DFT results

With r2SCAN, we obtain for tetragonal CoS a misfit strain for the best symmetry-preserving match to Ni(001) of 4.0 %, a minimal coincident interface area (MCIA) with Ni(001) at 2% tolerance of 54 Å², an ε_misfit for the best simple lattice match to Ni(001) without symmetry breaking of 4.0 % and an ε_misfit on Ni(001) (best simple lattice match) of 4.0 %.

With r2SCAN, we obtain for SrTcO3 (space group Pm-3m) a misfit strain for the best symmetry-preserving match to Ni(001) of 12.2 %, a minimal coincident interface area (MCIA) with Ni(001) at 2% tolerance of 30 Å², an ε_misfit for the best simple lattice match to Ni(001) without symmetry breaking of 12.2 % and an ε_misfit on Ni(001) (best simple lattice match) of 12.2 %.